Compound  Symmetry  System  Method  Net spin moment of the cell [μB]  Largest spin moment on one atom [μB]
CrO3  Ama2  N substituting for O (site 2 of 3), 16.7% N  mBJ  1  0.626